Simulation summary

| compound | symmetry | measured | theory | remark | E_form [eV atom⁻¹] |
|---|---|---|---|---|---|
| MgMn₃V₄O₁₂ | Im-3 | - | GGA-PBE | - | -2.08 |
| ZrO₂ (zirconium(IV) oxide) | Pbcn | ZrO2 (baddeleyite, P21/c): formation enthalpy -1100.6 kJ/mol | GGA-PBE | - | -3.43 |
| InSbSe₂Te | R3m | - | r2SCAN+D3(BJ) | doubtful: it includes the strain energy of another functional's geometry | -0.37 |
| HfMnSi | Pnma | - | PET-OMat-S (machine-learned potential) | - | -0.71 |